At the DFT-PBE level, ordered Hf0.5Zr0.5O2 (P-4m2, tetragonal) (under biaxial strain of -1.6% in the (001) plane) shows a lowest zone-centre optic mode frequency (negative when imaginary) of 90.80 cm-1, an average electronic part of the relative permittivity of 5.239, an orientationally averaged refractive index in the long-wavelength limit of 2.289 and an optical anisotropy Δn (ne − no) of -0.101.
At the DFT-PBE level, ordered Sn0.5Ge0.5Se0.5Te0.5 (Pmm2, orthorhombic) shows a lowest zone-centre optic mode frequency (negative when imaginary) of 31.57 cm-1.
According to PET-MAD-S 1.6 (machine-learned potential), Rb4PF (P-6m2, hexagonal) has a lowest zone-centre optic mode frequency (negative when imaginary) of -92.95 cm-1.
At the rigid-ion Morse (force field) level, 2H-ScCuO2 (P63/mmc) (+2.4% biaxial strain in the (10-10) plane) shows a lowest zone-centre optic mode frequency (negative when imaginary) of 31.41 cm-1.